DFT results

| formula | symmetry | method | modulus of rigidity (G) [GPa] | Young's modulus [GPa] |
|---|---|---|---|---|
| Co3Ga2 | P4/mmm, #123 | r2SCAN | 73 | 193 |
| Tb2FeGa6 | Fm-3m, #225 | r2SCAN | 32 | 85 |
| cubic perovskite potassium magnesium chloride | - | r2SCAN+rVV10 | 23 | 57 |
| NaBaScSi2O7 | P21/m | r2SCAN | 47 | 122 |
| MnCoAl5 | Cmcm, #63 | PBEsol | 83 | 205 |
| ZrNb2C2 | R-3m, #166 | PBEsol | 117 | 300 |
| FePd6Au | P4/mmm, #123 | r2SCAN | 55 | 151 |
| ZrRhSn | P-62c, #190 | r2SCAN | 68 | 179 |